Simulation summary

According to r2SCAN, Ba2CaPd4In3 [No. 115] has a density ρ of 7.02 g/cm³. According to r²SCAN+rVV10, Na6SrI8 [No. 225] has an avg. Bader vol. (Na) of 10.3 Å³, an avg. Bader vol. (Sr) of 19.9 Å³ and an avg. Bader vol. (I) of 55.7 Å³. At the r²SCAN+rVV10 level, RbNaZnS2 [No. 15] shows an electron effective mass me* at 10° to [10−1] of 0.27 mₑ and an effective mass of electrons in the plane perpendicular to that direction of 0.30 mₑ. According to r2SCAN, Ce2Zn5Sn [No. 63] has an abs. cross section per particle volume (small sphere in water, 400–700 nm) of 15 μm²/μm³ and an abs. cross section per particle volume (small sphere in water, 700–1350 nm) of 5.0 μm²/μm³.